Simulation summary

- amorphous SiO2 with 4.1 OH per nm², MoCl5 adsorbed on a full inhibitor layer of methanesulfonic acid (bound by MeSO3H + OH* → CH3SO3* + H2O; 3.4 per nm²), less one molecule per cell,, 1.45 nm² cell: r2SCAN+rVV10 (remark: one patch of a glass that a learned potential made; the slab has a lower form) shortest distance from the molecule's Mo to an inhibitor's O 2.26 Å, height of the precursor's Mo above the undisturbed layer's top heavy atom 0.3 Å, net Bader charge of the adsorbed molecule -0.07 e
- bare W(110), MoO2Cl2 adsorbed on a full inhibitor layer of butanal (bound by butanal → C4H7O* + ½ H2; 4.0 per nm²), 1.48 nm² cell: r2SCAN+rVV10 shortest distance from the molecule's Mo to an inhibitor's O 2.12 Å, shortest distance from the molecule's O to the surface's W 1.91 Å, height of the precursor's Mo above the undisturbed layer's top heavy atom -1.0 Å, net Bader charge of the adsorbed molecule -0.72 e
- clean (110) surface of molybdenum, MoCl5 adsorbed on a full inhibitor layer of acetic acid (bound by AcOH → C2H3O* + O* + ½ H2; 3.9 per nm²), 1.54 nm² supercell: r2SCAN+rVV10 shortest distance from the molecule's Mo to an inhibitor's O 2.19 Å, shortest distance from the molecule's Cl to the surface's Mo 2.52 Å, height of the precursor's Mo above the undisturbed layer's top heavy atom 0.3 Å, net Bader charge of the adsorbed molecule -0.99 e
- amorphous Al$_{2}$O$_{3}$ film surface with an areal OH density of 7.2/nm², MoCl5 adsorbed on a full inhibitor layer of acetic acid (bound by AcOH + OH* → C2H3O2* + H2O; 5.4 per nm²), 1.11 nm² supercell: r2SCAN+rVV10 (remark: one patch of a glass that a learned potential made; the reference layer relaxed to a lower form; the slab has a lower form) shortest distance from the molecule's Mo to an inhibitor's O 2.07 Å, height of the precursor's Mo above the undisturbed layer's top heavy atom 0.7 Å, net Bader charge of the adsorbed molecule -0.15 e